Computed values

Compound	Symmetry	Case	Theory	Result
Ti2Ni2GeSi	P21/m	(010) surface, 7.3 Å film	DFT (PBEsol)	work function 4.50 eV
Sc2InN3	C2/m	-	PET-OMat-S (machine-learned potential)	volume 12.0 Å³ per atom